Simulation summary

Q: What does PBEsol give for a (10-10) slab of Cu3Ag2Co (space group #164) (9.2 Å film)?
A: The average nearest-neighbour interatomic distance is 2.491 Å, the separation of the film's two opposite outermost atomic planes is 8.789 Å and the minimum interatomic distance is 2.321 Å.

Task: estimate the HSE06 result for S replacing N (S_N) (4-fold site) in K2BC3N3 (space group #43) (1 in 12).
Answer: calculated maximum gap around the Fermi energy 2.444 eV, calculated HOMO-LUMO gap 2.444 eV, net spin magnetization integrated over the cell 1 μB and highest spin moment of any atom 0.316 μB

Task: estimate the OFR2 result for Li3Co2Hf3 (space group #189).
Answer: electronic DOS in a window of about ±0.4 eV centered on the Fermi energy 0.724 states/eV per atom

Task: estimate the PBEsol result for Ni3Pd4TiGe4 (space group #111).
Answer: electronic DOS in a window of about ±0.4 eV centered on the Fermi energy 0.728 states/eV per atom, spin polarisation in the vicinity of the Fermi level 0.67 %, Hill shear modulus 13.46 GPa, Hill-averaged Young's modulus 39.34 GPa, C11 217.1 GPa and C12 120.3 GPa

Task: estimate the PET-OMat-S (machine-learned potential) result for ordered Mg0.5Hg0.25Zn0.25S (space group #121).
Answer: C44 29.57 GPa, max. Γ phonon freq. (computed cell) 332.1 cm^-1, νH 0.333, polycrystalline P-wave velocity 4.635 km/s, speed of sound (shear waves, polycrystal) 2.321 km/s and Debye temperature from elastic wave velocities 271.8 K

Task: estimate the HSE06@PBE result for a nanosheet of ordered SnSe1.5S0.5.
Answer: calculated energy gap 1.47 eV

Task: estimate the TM result for InGaSe3 (space group #36).
Answer: hole effective mass mh* harmonically averaged over directions 0.690 m0

Q: What does r2SCAN give for Se replacing P (Se_P) in W3P (space group #121) (25% Se)?
A: The a-axis length is 9.871 Å, the unit-cell parameter c is 4.857 Å, the mean distance between the dopant and its 8 nearest neighbours is 2.534 Å and the relative change in mean atomic volume is 1.699 %.

Q: What does PET-OMat-S (machine-learned potential) give for Pt6NbTa2W3 (space group #12)?
A: The speed of sound (shear waves, polycrystal) is 2.595 km/s and the Debye temperature from elastic wave velocities is 341.9 K.

Task: estimate the HSE06 result for Ta replacing Nb (Ta_Nb) (site 2 of 4) in MoNb4CN4 (space group #156) (1 in 16).
Answer: electronic DOS in a window of about ±0.4 eV centered on the Fermi energy 0.111 states/eV per atom

Q: What does BEEF-vdW give for a (10-10) slab of Ga3In2NiY3 (space group #189) (18.4 Å film)?
A: The calculated energy gap is 0.00 eV.

Task: estimate the HISS result for a neutral Zr monovacancy (V_Zr) (site 3 of 3) in Zr5C4N (space group #12) (30-atom cell).
Answer: electronic DOS in a window of about ±0.4 eV centered on the Fermi energy 0.195 states/eV per atom